At the DFT-r2SCAN level, rhombohedral zirconium nickel silicide (ZrNiSi4) (R-3m) (in the TiNiSi4 lattice) shows a mean distance to the nearest neighbour of 2.308 Å and a mean distance from the Zr site to its 8 nearest neighbours of 2.690 Å.
According to DFT-r2SCAN, MgPb3SnSe5 (R3m) (on the lattice of MgPb3SnS5) has a mean distance to the nearest neighbour of 2.867 Å and a mean distance from the Se site to its 6 nearest neighbours of 2.905 Å.
According to DFT-r2SCAN, LaAgSi (I41md) (+2.4% biaxial strain in the (001) plane, other dimensions held) has a mean distance to the nearest neighbour of 2.815 Å, a shortest distance from La to its first shell of neighbours of 3.352 Å and a longest distance from La to its first shell of neighbours of 3.394 Å.
At the DFT-r2SCAN level, hexagonal manganese boride (MnB2) (P6_3/mmc) (in the WB2 lattice) shows a mean distance to the nearest neighbour of 1.903 Å and a mean distance from the Mn site to its 10 nearest neighbours of 2.350 Å.
According to DFT-r2SCAN, tetragonal intermetallic RuPt (P4/mmm) ([100]–[001] shear strain: +5.4%) has a mean distance to the nearest neighbour of 2.684 Å, a shortest distance from Pt to its first shell of neighbours of 2.684 Å and a longest distance from Pt to its first shell of neighbours of 2.788 Å.
At the DFT-HSE06 level, rhombohedral SrClBr (R-3m) (in the BaClBr lattice) shows a mean distance to the nearest neighbour of 3.084 Å and a mean distance from the Sr site to its 8 nearest neighbours of 3.268 Å.
At the DFT-r2SCAN level, tetragonal intermetallic Ca2AgCd (P4/mmm) (in the Ca2AgIn lattice) shows a mean distance to the nearest neighbour of 3.264 Å and a mean distance from the Cd site to its 8 nearest neighbours of 3.264 Å.
According to DFT-r2SCAN, orthorhombic PbGe2Si2 (Imm2) (in the SnGe2Si2 lattice) has a mean distance to the nearest neighbour of 2.453 Å and a mean distance from the Pb site to its 4 nearest neighbours of 2.616 Å.